First-principles data

Within DFT-r2SCAN, the (101̄) face of Ag₃Ba₄In in Pm, monoclinic is found to have a surface energy of 0.45 J/m².